Calculated properties

C14H9BrO3S in P2_1, No. 4; r²SCAN+rVV10; avg. Bader charge (C) 0.17 e; avg. Bader charge (H) 0.09 e; avg. Bader charge (O) -1.15 e; avg. Bader charge (S) 0.37 e; avg. Bader charge (Br) -0.06 e